{"compound": "Si2N2O", "space_group": "Cmc21", "system": "B on Si's site, net spin 2 μB at charge +1 and 1 μB at charge 0", "method": "HSE06 hybrid DFT", "remark": "from an extrapolated curve; such values missed their lab check", "Franck–Condon energy EFC in final charge state +1, from the ground-state geometry of initial charge state 0 [eV]": 0.81, "Huang–Rhys factor in charge state +1, starting from the geometry of charge state 0": 11}
{"compound": "molybdenum monocarbide", "space_group": "P-6m2, no. 187", "system": "solute Li atoms, rich limits set by the pure elements or spontaneous vacancies, ignoring other compounds", "method": "r2SCAN meta-GGA", "remark": "not checked against measurements", "Q_int (equilibrium, Mo-rich, from the most stable site) [eV]": 3.96, "Q_int (equilibrium, C-rich, from the most stable site) [eV]": 3.96}
{"compound": "surface reaction WCl6_ad → WCl5_ad + Cl_ad on Si-terminated WSi2(112) (tetragonal phase) in the presence of 7.2 coadsorbed H per nm²", "system": "1.24 nm² cell", "method": "optB88-vdW//rev-vdW-DF2", "remark": "the same calculation in rev-vdW-DF2 missed its lab check on clean surfaces' barriers; the layer rearranges into a higher form than its reference, and a lower one may exist; a ligand has nearly left the adsorbed molecule; no saddle, and the path may rise further", "maximum energy along the proposed reaction path, relative to the adsorbed reactant [eV]": 0.21}
{"compound": "Ag substituting for Cu at the Σ5 (310)[001] symmetric tilt grain boundary in θ-CuAl2", "system": "1.1 solute atoms per nm²", "method": "r2SCAN meta-GGA", "remark": "not checked against measurements; may include another fault beside the boundary", "E_seg at the most stable site vs. the same site type in bulk CuAl2 (negative if bound) [eV]": -0.09}
{"compound": "bare Ga2O3(010) in its β phase", "system": "ordered monolayer of the carboxylic acid C9H18O2 (R-COOH → RCOO* + H*, R = octyl, H* on a surface anion), 1.46 molecules per nm², 1 per cell", "method": "optB88-vdW on rev-vdW-DF2 geometries", "remark": "not checked against measurements; the uncoated surface has a lower, rebuilt form", "monolayer formation energy per molecule from the uncoated substrate and the vapor (negative values favorable) [eV]": -4.23}
{"compound": "amorphous In-Ga-O with In:Ga = 1:2", "system": "O atom (neighbours Ga at 1.86 Å (which has 5 O), In at 2.09 Å (5 O), In at 2.10 Å (5 O)), defect-free, quenched sample 3, 1 eV broadening, energy scale calibrated to ZnO's measured peak", "method": "r2SCAN with half a core hole", "remark": "not checked against measurements; a learned potential made the glass", "cross section at the 1st of 4 maxima in the O K-edge NEXAFS spectrum [Mb]": 0.63, "X-ray absorption cross-section σ at the 2nd of 4 O K-edge peaks [Mb]": 1.12, "σ_abs at the 3rd of 4 O K-edge peaks [Mb]": 0.93, "O K-edge NEXAFS peak height (absolute cross section, 4th of 4 peaks) [Mb]": 0.44}
{"compound": "metallic rhodium", "space_group": "Fm-3m, no. 225", "system": "randomly distributed substitutional Cu on Rh sites, 12.0 per 100 lattice sites", "method": "DFT (PBEsol)", "mass density [g/cm^3]": 12.3, "volume dilatation referred to a perfect lattice of as many sites (uncertain by no less than 0.5 percentage points) [%]": -1.4}
{"compound": "uncovered (111) face of iridium", "system": "band of the bend of CH bonded to two C and Ru (mixed with the C-C stretch of CH bonded to two C and Ru; the highest in wavenumber of 5 such; one mode per cell) at the reacting site after the step Ru(EtCp)2 → C14H17Ru* + H* (Ru(EtCp)2 dissociates at a C-H bond of an ethyl's CH3), 1.0 nm² cell", "method": "DFT (PBEsol)", "remark": "such values missed their lab check in r2SCAN+rVV10; the product may have lower forms", "harmonic frequency ω [cm^-1]": 1382}
{"compound": "amorphous multicomponent oxide with In, Ga and Zn cations in a mole ratio of 5:1:6", "system": "O atom (bonded to 4 In; 3.17 Å from the defect) at an O vacancy (charge 0; the missing O was bonded to 2 In and 2 Zn; nearest metals In at 1.7 Å, Zn at 1.7 Å, In at 2.4 Å, Zn at 2.7 Å and Zn at 3.1 Å)", "method": "HSE06 on r2SCAN geometries", "remark": "such values missed their lab check; a learned potential made the glass", "¹⁷O C_Q [MHz]": -3.58}
{"compound": "amorphous In-Ga oxide (In:Ga = 1:5)", "system": "O atom (bonded to 1 In and 2 Ga; 2.38 Å from the defect) at interstitial H (charge -1; as H on metal; nearest metals Ga at 1.5 Å, In at 2.5 Å, Ga at 2.8 Å, Ga at 2.9 Å and Ga at 3.2 Å)", "method": "r2SCAN meta-GGA", "remark": "not checked against measurements; a learned potential made the glass; usually not the lowest form at this charge; without the cell's charged background, about 0.2 eV higher per unit of positive charge; with the core hole its sign may differ", "O 1s binding energy shift without final-state effects, relative to the O average in the defect-free film [eV]": -0.11, "change in the atom's initial-state O 1s binding energy on introducing the defect [eV]": -0.10}
{"compound": "4H-silicon carbide", "system": "Al(Si)-Ge(Si) complex, 4H polytype, charge 0, spin 1/2, on the hexagonal site of Si and the hexagonal site of Si, about C1 symmetry, nucleus: Ge with 4 C at 1.95 to 1.98 Å, part of the defect, 4.84 Å from the atom with the most spin", "method": "DD-PBE0 on HSE06 geometries", "remark": "probably depends on the cell's size", "CQ(⁷³Ge) [MHz]": -13.5, "spin-up minus spin-down electron count in the atom's Voronoi cell [electrons]": 0.008}
{"compound": "short-circuited Ir(111)/Hf0.5Zr0.5O2(111)/Ir(111) capacitor with the film in the ferroelectric Pca2_1 phase", "system": "6 cation planes thick, ordered alloy, fcc Ir strained to fit the film, abrupt single-domain model, polarization counted from cubic fluorite, with 1/2 O removed and 1/2 F added for each outermost cation at its top interface, polarized toward the top interface", "method": "PBEsol with a finer k-mesh on r2SCAN+rVV10 geometries", "remark": "the same calculation in HSE06 missed its lab check", "electron barrier height for polarization directed away from the interface [eV]": 1.78, "electron injection barrier at the electrode to which the polarization points [eV]": 1.76, "hole Schottky barrier height with polarization pointing away from the interface [eV]": 2.20, "p-type SBH (polarization into the interface) [eV]": 2.23}
{"compound": "2H-aluminum nitride", "system": "point defect Hf(Al), charge -1, spin 1, about Cs symmetry, nucleus: Al with 4 N at 1.87 to 1.90 Å, 3.07 Å from the atom with the most spin", "method": "HSE06 hybrid DFT", "remark": "the ground state is unsure; the isotropic part lacks core polarization", "aluminum-27 A-tensor principal value closest to zero [MHz]": 14.8, "intermediate-magnitude principal component of A(²⁷Al) [MHz]": 15.3, "principal ²⁷Al hyperfine coupling of largest magnitude [MHz]": 15.7}
{"compound": "compacted amorphous SiO2", "system": "reaction Si-O + H2 → Si-H + H-O of one molecule with one Si-O bond, at one 1.61 Å bond picked as typical, with the attacked Si bonded to 4 O, and the leaving O to 2 Si at an angle of 142° to the bond", "method": "PBE0-D3(BJ) on r2SCAN+rVV10 geometries", "remark": "barely checked against measurements; the glass is a bond-switching model; probably about 0.2 eV too low, to judge by coupled cluster on molecules", "relative TS energy ΔETS (w.r.t. the gas-phase reactant and guest-free glass) [eV]": 2.72, "ΔE‡ relative to the molecule's lowest minimum beside the bond [eV]": 2.69}
{"compound": "protolytic elimination of HCl from AlCl3 + PH3 to form Al(PH2)Cl2 in the gas phase", "method": "r2SCAN-D4//ωB97X-D3(BJ)", "ΔrH(298 K) [kJ/mol]": 99.6}
{"compound": "Ba-substituted polar orthorhombic Hf0.5Zr0.5O2 with Ba on 3.12% of cation sites and 1.56% of the O sites vacant to compensate it", "system": "clamped to the polar phase's (111) plane at 0% biaxial strain, in its own lowest orientation, one quasi-random Zr16Hf15BaO63 cell", "method": "DFT-LDA", "remark": "not checked against measurements", "energy referenced to the polar Pca21 film [meV per formula unit]": 0.0}